First-principles data

* organosilica glass (SiCOH) with Si:CH3 = 3:2 (model composition Si27C18O45H54), one CO molecule, at the bottleneck of one simulation cell, centered 1.86 Å from the nearest atom of the unperturbed glass, shortest guest–host contact C···H 2.44 Å: rev-vdW-DF2 on r²SCAN+rVV10 geometries (remark: not checked against measurements; the glass is a bond-switching model) activation energy for permeation, from the gas phase to the top of the easiest path through the glass 0.24 eV, diffusion barrier (highest point on the lowest-barrier path through the glass, relative to the lowest-energy site) 0.46 eV
* amorphous phase of In-Ga-Zn-O with 5:1:6 cation stoichiometry, O atom (bonded to 2 In and 2 Zn at 1.92 to 2.26 Å), quenched, defect-free, sample ID 4: LAK on r²SCAN geometries (remark: such values missed their lab check; a learned potential made the glass; the sign means little, as η is near 1) nuclear quadrupole coupling constant C_Q of ¹⁷O -1.87 MHz
* isolated neutral Cr–Se diatomic system, lowest state found, a positive value means Se is the positive end of the dipole: scalar-relativistic r²SCAN permanent dipole moment (PDM) at R = 2 Å -4.15 D
* titanium disilicide (Fddd), C54 structure, axes b < a < c, in biaxial tension in (001), equal strains in the plane, free along its normal: RPBE mean in-plane true stress σ_∥ (biaxial ε = 12%) 18.0 GPa, mean in-plane true stress σ_∥ (biaxial ε = 14%) 18.8 GPa, mean in-plane true stress σ_∥ (biaxial ε = 16%) 19.1 GPa, mean in-plane true stress σ_∥ (biaxial ε = 18%) 19.2 GPa, mean in-plane true stress σ_∥ (biaxial ε = 20%) 19.0 GPa, mean in-plane true stress σ_∥ (biaxial ε = 22%) 18.7 GPa
* MeSO3H adsorbed on hydroxylated monoclinic ZrO2(-111), with 4.5 bridging OH per nm², coverage 0.75 per nm², reacted: split into CH3SO3 (on Zr) and H (on O), 1 O-H bond opened: HSE06-D3//r²SCAN+rVV10 (remark: not checked against measurements; other products may be lower) adsorption energy with surface reaction, referenced to the gas-phase molecule (exothermic negative) -2.94 eV
* gas-phase dissociation GeMe2Br → GeMeBr + CH3: PBE0-D3(BJ)//ωB97X-D3(BJ) (remark: not checked against measurements) bond cleavage energy at 0 K 1.77 eV
* interstitial hydrogen in amorphous gallium zinc oxide (Ga:Zn = 5:1), charge +1 (hydroxyl), O–Ga bond lengths 1.96 and 1.97 Å, H to next O 1.61 Å: DFT-r2SCAN (remark: a learned potential made the glass; this method's wavenumbers just missed their lab check) O-H stretching frequency in the harmonic approximation 2925 cm-1, O–H bond length 1.005 Å, H Bader charge 0.62 e
* rearranged configuration of the OH-covered amorphous InGaZnO4 surface after exchange of 1.7 OH groups per nm² for F, reaction OH(surface) + HF(g) → F(surface) + H2O(g), periodic surface cell, 1.16 nm² in area: RPBE//r²SCAN+rVV10 (remark: not checked against measurements; one patch of a glass that a learned potential made) average ΔE of reaction over the coverage range from zero to the present coverage -0.52 eV, mean energy of reaction for raising the coverage from 0.9 per nm² to this value -0.56 eV
* amorphous SiO2 with 4.1 OH per nm², reaction O-H* + RuCpEt(CO)2 → O-Ru(C5H5)(CO)2* + C2H6 (RuCpEt(CO)2 = dicarbonyl(cyclopentadienyl)(ethyl)ruthenium), 1.45 nm² cell: optB88-vdW//r²SCAN+rVV10 (remark: r2SCAN+rVV10 missed its lab check on barriers; an approximate top, which may be no true saddle; one patch of a glass that a learned potential made; the slab has a lower form) ΔE‡ (from the adsorbed state) 1.16 eV, energy of the transition state with respect to the separated reactants -0.15 eV
* freestanding (011)-oriented Hf0.5Zr0.5O2 thin film 8 cation layers thick, cut from the ferroelectric orthorhombic Pca2_1 phase, polar axis: c, ordering: alternate Hf and Zr planes, adsorbates per 37 Å²: 1 NH2⁻ on positive face, 1 H⁺ on negative face: LDA on r²SCAN+rVV10 geometries (remark: not checked against measurements; rough, as the bare film leaves this phase) reaction energy relative to the bare film per pair of charges added to the surfaces, with uptake of NH3 (negative if favorable) -0.697 eV
* amorphous phase of In-Ga-Zn-O with 3:1:2 cation stoichiometry, O atom (bonded to 1 In and 2 Ga; 2.86 Å from the defect) at an O vacancy holding two H (charge +2; as one H on metal and a hydroxyl; the missing O was bonded to 2 In, 1 Ga and 1 Zn; nearest metals In at 2.0 Å, In at 2.2 Å, Ga at 2.2 Å, Zn at 2.9 Å and Ga at 3.4 Å): DFT-r2SCAN (remark: such values missed their lab check; a learned potential made the glass) nuclear quadrupole coupling constant C_Q of ¹⁷O 4.72 MHz, electric field gradient asymmetry parameter 0.18
* SnNi3 (Pmmn), a < b setting: r²SCAN+SOC (remark: not checked against measurements) electron-phonon coupling strength λ 0.142, a-axis transport EPC constant 0.147, λ_tr (∥ b) 0.143, λ_tr along the c axis 0.147, logarithmically averaged phonon energy ħω_log 17.9 meV
* the sublimation 1/2 Zn2(C10H12NO)2(Et)2(s) → ZnC12H17NO(g) (C10H12NO has SMILES CC(C)N=c1cccccc1[O-]), molecular crystal, space group P-1, 1 formula unit per primitive cell: rev-vdW-DF2 (remark: this method missed its lab check on differences between like compounds; this functional's sublimation energies depend on the pseudopotentials) electronic sublimation energy (no vibrational corrections) 117.4 kJ/mol, sublimation enthalpy at 298 K, estimated as the static lattice energy magnitude minus 2RT 112.5 kJ/mol
* Co at the (11-23)[1-100] symmetric tilt grain boundary in hcp Ru, substituting for Ru 1.2 Å from the boundary plane, one solute atom per 0.83 nm²: DFT-r2SCAN (remark: this method missed its lab check) E_seg relative to a substitutional site in bulk Ru (negative if bound) -0.38 eV
* solid Ga(C14H26N3)(Et)2 (C14H26N3 has SMILES CC(C)(C)NCc1ccc(CNC(C)(C)C)[n-]1), hypothetical molecular crystal isostructural with its aluminum counterpart, space group P21/c, 4 formula units per primitive cell: r²SCAN-D4//rev-vdW-DF2 (remark: the same calculation in rev-vdW-DF2 missed its lab check on differences between like compounds; the molecule's bonding changes as it leaves the crystal) electronic sublimation energy (no vibrational corrections) 140.1 kJ/mol, sublimation enthalpy at 298 K, estimated as the static lattice energy magnitude minus 2RT 135.1 kJ/mol, static sublimation energy (D4 dispersion term only) 84.6 kJ/mol
* decomposition of surface-bound SiH3N(CH3)2 to surface-bound N(CH3)2 and SiH3 on silicon-terminated tetragonal MoSi2(112): optB88-vdW//rev-vdW-DF2 (remark: not checked against measurements) reaction energy with each species adsorbed separately -0.54 eV
* transition state of the gas-phase reaction Hf(CH3O)3Cp + Si(NH2)4 → Hf(NHSi(NH2)3)(CH3O)2Cp + CH3OH, singlet path; second reactant: a molecular model of an amino group; surface modeled: silicon nitride: ωB97X-D3(BJ) (remark: another of the model's groups binds in the highest saddle, which may lie too low) length of the developing hydrogen–oxygen bond 1.16 Å, MBO of the forming H–O bond 0.53
* phenol adsorbed on bare Mo(110), coverage 0.89 per nm², intact: r²SCAN+rVV10 adsorbate charge state from Bader charge analysis (net charge, electron gain negative) -1.01 e, Δφ upon adsorption -0.87 eV
* SiO2 on (110)-oriented Si, Si dangling bond (backed by three Si, a centre of the Pb family) near the interface, 0.7 Å into the Si from interface 2, total charge 0, reaction: Si• + H2O → Si-OH + H: LC-ωPBE (remark: one path at one site in one model; the bonds that change differ from those named; the released atom ends up bonded, not free; the products have a lower arrangement; not checked against measurements) reverse reaction barrier 0.57 eV
* germanium–hydrogen bond hydrolysis in Ge(OH)3-H by liquid water, 3 additional explicit water molecules, pure water, associative mechanism: DLPNO-CCSD(T)/CBS//B3LYP-D4 plus ωB97M-V/SMD solvation (remark: this method missed its lab check; in ωB97M-V/SMD it lies below a neighboring minimum, so is no barrier from that side) ΔG(separated reactants → TS1) for Ge-O formation with 2 H transfers at 25 °C 97.6 kJ/mol
* a Si vacancy near the interface of pseudomorphic Si0.75Ge0.25 on Si(001), 3.4 Å into the Si from interface 1, at a site bonded to 4 Si: DFT-r2SCAN (remark: one site in one model; a nearby site is lower; a lower state of another sort isn't counted; the same calculation in HSE06 missed its lab check) effective correlation energy U_eff at charge state +1 0.10 eV, effective correlation energy U_eff at charge state 0 0.43 eV, effective correlation energy U_eff at charge state -1 0.13 eV
* gas-phase electron-impact dissociative ionization GaHF2 + e⁻ → H⁺ + GaF2 + 2e⁻: CCSD(T)//ωB97X-D3(BJ) (remark: not checked against measurements) thermochemical onset at 0 K 17.06 eV
* the reaction AlCl4* → AlCl3* + Cl* on Al-terminated γ-TiAl(110): r²SCAN+rVV10//rev-vdW-DF2 (remark: this method puts whole depositions too far uphill; the slab's lower magnetic state isn't used) reaction energy with each species adsorbed separately -0.25 eV
* lutetium monosilicide (Cmcm), Si(i): RPBE + dilute-defect thermodynamics (remark: not checked against measurements) low-temperature effective formation energy at exact stoichiometry 3.20 eV
* the gas-phase dissociative ionization e⁻ + InEt → In⁺ + C2H5 + 2 e⁻: ωB97M-V//ωB97X-D3(BJ) (remark: not checked against measurements) thermochemical onset at 0 K 7.69 eV
* anatase TiO2, (101) film at -2% biaxial strain, space group C2/m, the ideal anatase cell's axes: DFT-PBEsol (remark: the same calculation in PBEsol on the r2SCAN+rVV10 structure missed its lab check) optical relative permittivity parallel to a 6.62, high-frequency dielectric constant along b 7.03, high-frequency dielectric constant along c 6.20
* first transition state in the aqueous cleavage of the Si-O bond of Si(OH)3-OSi(OH)3 (a cluster model of SiO2) by water (helped by H2PO4⁻), 3 further explicit waters, etchant at 1 mol/L, associative path; at this point: Si-O forms and H transfer: B3LYP-D4/C-PCM r(Si–O_leaving) 1.663 Å, magnitude of the imaginary wavenumber 492 cm-1, r(Si–O, forming) 1.860 Å, bond angle between the attacking and departing groups 84 °
* clean Cu(111) surface, full inhibitor layer of FC6H4NH2 (bound by FC6H4NH2 → C6H5NF* + ½ H2), supercell area 1.48 nm², surface density 5.4 molecules per nm²: r²SCAN+rVV10 (remark: this method missed its lab check on layers' densities and losses; the full layer is unfavourable at 200 °C and 100 Pa) mean reaction energy per molecule -0.36 eV, ΔE for re-adding the most weakly bound molecule to the layer -0.19 eV
* amorphous In-Zn-O with In:Zn = 1:1, O atom (neighbours Zn at 1.97 Å (which has 4 O), In at 2.10 Å (5 O), In at 2.14 Å (5 O), In at 2.62 Å (5 O); 2.54 Å from the defect) at an O vacancy holding two H (charge 0; as two H on metals; the missing O was bonded to 3 In and 1 Zn; nearest metals Zn at 1.9 Å, In at 2.1 Å, In at 2.2 Å, In at 2.7 Å and Zn at 3.2 Å): LAK on r²SCAN geometries (remark: such values missed their lab check; a learned potential made the glass) nuclear quadrupole coupling constant C_Q of ¹⁷O 3.56 MHz, electric field gradient asymmetry parameter 0.75
* the transition state of the gas-phase ligand exchange WH2Cp2 + Zn(C2H5)2 → WH(C2H5)Cp2 + ZnH(C2H5), singlet path: ωB97X-D3(BJ) length of the developing zinc–hydrogen bond 1.85 Å, MBO of the forming Zn–H bond 0.32
* interstitial H in amorphous Ga2O3, charge -1, as a hydroxyl whose O is bonded to Ga at 1.85 Å, Ga at 2.10 Å, with the next O 1.8 Å from H: DFT-r2SCAN (remark: a learned potential made the glass; this method's wavenumbers just missed their lab check) O-H stretching frequency in the harmonic approximation 3438 cm-1, O–H bond length 0.978 Å, H Bader charge 0.61 e
* Ir(111), with a quarter layer of O in fcc hollows (2×2), N atom (bonded to O, and to Ir of the surface) of intact adsorbed NO, coverage 0.98 per nm²: r²SCAN+rVV10 r(N-O) 1.15 Å, N–Ir bond length to the surface 1.76 Å, vertical offset Δz from the highest non-H atom of the pre-adsorption surface 0.7 Å